Simulation summary

Calculations on ordered W0.5Mo0.5Se0.25S0.25Te1.5 (space group Pm, no. 6) with rev-vdW-DF2 yield a crystallographic density Dx of 8.265 g cm⁻³, a mean nearest-neighbor separation of 2.607 angstrom, an a-axis lattice constant of 5.977 angstrom, a lattice constant b of 3.457 angstrom, a length of lattice vector c of 13.97 angstrom and a conventional-cell β of 91.29 deg.